DFT results

| crystal | space group | functional | result |
|---|---|---|---|
| Mg4Zn4S7Se | P3m1 | MACE-MPA-0 (machine-learned potential) | lowest zone-center optical phonon frequency (negative if imaginary) 24.99 1/cm |
| cesium neptunium chloride Cs2NpCl6 | No. 225 | MS-PBEl | magnetic moment per atom 0.3 μ_B/atom |